DFT results

Formula; Space group; Case; Method; Remark; Calculated smallest direct gap [eV]
Al6P5As; R3; on the lattice of Ga6P5As; HSE06@PBE; -; 3.023
Sc2Ge2Se2S3; P3m1; -; DFT-HSE06; -; 1.316
ordered Al0.5Ga0.5VSe4; C2; (001) plane strained biaxially by -1.5%; DFT-PBE; doubtful: the gap is so narrow that the bands may be crossed or inverted; 0.123
Pb2CdS3; P-3m1; -; DFT (LDA); -; 0.528